Computed values

Formula, Symmetry, System, Method, Remark, Configurational energy (R3 ordering taken as zero) [meV/atom]
As3SeS2Cl3, No. 1, ordered P1 structure with 53% unlike-atom pairs, HISS, doubtful: it includes the strain energy of another functional's geometry, -41.94